At the r2SCAN+U level, Rb2NaCeF6 (I4/m) shows an average partial charge on rubidium by Bader partitioning of 0.90 e, an average partial charge on sodium by Bader partitioning of 0.90 e, an average partial charge on cerium by Bader partitioning of 2.27 e and an average partial charge on fluorine by Bader partitioning of -0.83 e.